Simulation summary

We ran HSE06 on nitrogen vacancy near the Si4O5N2/Si(001) interface (4.1 Å into the amorphous Si4O5N2 from interface 1, at a site bonded to 3 Si) (remark: one site in one model; this method missed its lab check) and found that its isotropic Si-29 hyperfine coupling of the atom with the most spin (charge state 0) is -1037.8 MHz.
When a V_O defect in the vicinity of the polar-face 4H-SiC/nitrided SiO2 interface (4.6 Å into the amorphous SiO2 from interface 1, the Si face, (0001), of 4H-SiC against nitrided SiO2, at a site bonded to 2 Si) is calculated with HSE06 (remark: one site in one model; this method missed its lab check), the isotropic Si-29 hyperfine coupling of the atom with the most spin (charge state -1) is -987.5 MHz.
When H interstitial near the Si(110) interface with SiO2 (0.1 Å into the Si from interface 2, bonded to 2 Si at charge +1, bonded to 1 Si at charge -1) is calculated with HSE06 (remark: one site in one model; this method missed its lab check), the isotropic Si-29 hyperfine coupling of the atom with the most spin (charge state 0) is -271.7 MHz.
When a Si dangling bond (backed by three Si) near the interface of Al-doped HfO2/SiO2 on Si(001) (0.7 Å into the Si from interface 4, the lower (001) face of Si against SiO2) is calculated with HSE06 (remark: one site in one model; this method missed its lab check), the isotropic Si-29 hyperfine coupling of the atom with the most spin (charge state 0) is -286.7 MHz.
We ran HSE06 on a Si vacancy near the interface of Si3N4 on Si(001) (5.5 Å into the Si from interface 2, at a site bonded to 4 Si) (remark: one site in one model; this method missed its lab check) and found that its isotropic Si-29 hyperfine coupling of the atom with the most spin (charge state -1) is -464.9 MHz.
We ran HSE06 on a near-interface Si dangling bond with three N back-bonds at Si3N4 on both polar faces of Al0.25Ga0.75N (1.0 Å into the amorphous Si3N4 from interface 2, the N face, (000-1), of Al0.25Ga0.75N against Si3N4) (remark: one site in one model; this method missed its lab check) and found that its isotropic Si-29 hyperfine coupling of the atom with the most spin (charge state 0) is -945.3 MHz.
When an O vacancy near the interface of SiO2 on Si3N4 (2.6 Å into the amorphous SiO2 from interface 2, at a site bonded to 2 Si) is calculated with HSE06 (remark: one site in one model; this method missed its lab check), the isotropic Si-29 hyperfine coupling of the atom with the most spin (charge state +1) is -1196.6 MHz.
When oxygen-vacancy–fluorine complex near the amorphous SiO2/amorphous InGaZnO4 interface (model no. 2) (5.7 Å into the amorphous SiO2 from interface 1) is calculated with HSE06 (remark: one site in one model; this method missed its lab check), the isotropic Si-29 hyperfine coupling of the atom with the most spin (charge state 0) is -1158.7 MHz.
We ran HSE06 on a Ge vacancy near the interface of pseudomorphic Si0.75Ge0.25 on Si(001) (2.1 Å into the Si0.75Ge0.25 from interface 1, at a site bonded to 4 Si) (remark: one site in one model; this method missed its lab check) and found that its isotropic Si-29 hyperfine coupling of the atom with the most spin (charge state +1) is -284.1 MHz.
We ran HSE06 on interstitial H near the Si3N4/GaN interfaces on both polar faces (1.8 Å into the amorphous Si3N4 from interface 2, the N face, (000-1), of GaN against Si3N4, bonded to 1 N at charge +1, bonded to 1 Si at charge -1) (remark: one site in one model; the H stays a proton, with its electrons on the stack's own atoms; this method missed its lab check) and found that its isotropic Si-29 hyperfine coupling of the atom with the most spin (charge state 0) is -500.0 MHz.
When an O vacancy near the SiO2/Si0.5Ge0.5(001) interface, Si0.5Ge0.5 coherently strained to Si (2.7 Å into the amorphous SiO2 from interface 1, at a site bonded to 2 Si) is calculated with HSE06 (remark: one site in one model; this method missed its lab check), the isotropic Si-29 hyperfine coupling of the atom with the most spin (charge state +1) is -1099.2 MHz.
We ran HSE06 on a near-interface Si vacancy in HfO2/Si(001) (3.1 Å into the Si from interface 1, the upper (001) face of Si against HfO2, at a site bonded to 4 Si) (remark: one site in one model; the carrier is trapped on other atoms nearby; this method missed its lab check) and found that its isotropic Si-29 hyperfine coupling of the atom with the most spin (charge state +1) is -654.1 MHz.
We ran HSE06 on an O vacancy in the near-interface region of SiO2 on polar-face GaN (0.7 Å into the amorphous SiO2 from interface 1, the Ga face, (0001), of GaN against SiO2, at a site bonded to 2 Ga + 1 Si) (remark: one site in one model; this method missed its lab check) and found that its isotropic Si-29 hyperfine coupling of the atom with the most spin (charge state +1) is -179.1 MHz.
When B on Si's site with added H near the interface of HfO2/SiO2 on Si0.75Ge0.25(001) strained to Si (3.1 Å into the Si0.75Ge0.25 from interface 1, the upper (001) face of Si0.75Ge0.25 against SiO2) is calculated with HSE06 (remark: one site in one model; this method missed its lab check), the isotropic Si-29 hyperfine coupling of the atom with the most spin (charge state -1) is -264.8 MHz.
When H_i near the SiO2/Si-strained Si0.75Ge0.25(110) interface (0.6 Å into the Si0.75Ge0.25 from interface 2, bonded to 1 O at charge +1, bonded to 1 Si at charge -1) is calculated with HSE06 (remark: one site in one model; this method missed its lab check), the isotropic Si-29 hyperfine coupling of the atom with the most spin (charge state 0) is -247.2 MHz.
We ran HSE06 on a Si dangling bond (backed by two Si and one O) near the interface of ZrO2/SiO2 on Si(001) (0.6 Å into the Si from interface 1, the upper (001) face of Si against SiO2) (remark: one site in one model; this method missed its lab check) and found that its isotropic Si-29 hyperfine coupling of the atom with the most spin (charge state 0) is -463.0 MHz.